r²SCAN run on K₂Au₃Si₄O₈ (space group #2) finished: average volume per atom = 17.2 A^3/atom
r²SCAN run on Nb₂Au₂Hg₇Pb₅S₄ (space group #156), (0001) face finished: surface formation energy = 0.06 J/m2
r2SCAN+rVV10 run on CsGa2RuO6 (space group Cmcm) finished: average volume per atom = 16.1 A^3/atom
r2SCAN+rVV10 run on V₂Mo₂O₁₁ (space group #166) finished: average volume per atom = 13.7 A^3/atom
r2SCAN+rVV10 run on ZrIBr₂ (space group #59) finished: average volume per atom = 33.9 A^3/atom
r²SCAN run on Cu₆Hg₃As₄S₁₂ (space group #146), (11-20) face finished: surface formation energy = 0.30 J/m2
r²SCAN run on Pd₁₂ZnSb₃ (space group #123) finished: net magnetization = 0.00 μB per atom
r²SCAN run on Sr₈O₇(O₂) (space group #51) finished: calculated density = 4.92 g/cm3, energy above the lowest-energy combination of other phases = 22 meV per atom, cohesive energy (E_coh) = 5.15 eV atom⁻¹
r²SCAN run on PdPtSe2 (space group P42/m), (120) surface finished: surface formation energy = 0.82 J/m2
r2SCAN+rVV10 run on Zn₂InNbN₄ (space group #6) finished: calculated band gap E_g = 1.11 eV
HSE06 run on NaLiTe (space group #62) finished: calculated E_g^dir = 3.18 eV
r²SCAN run on β-ZnC₂O₄ finished: calculated density = 3.50 g/cm3, energy above the lowest-energy combination of other phases = 81 meV per atom, cohesive energy (E_coh) = 5.34 eV atom⁻¹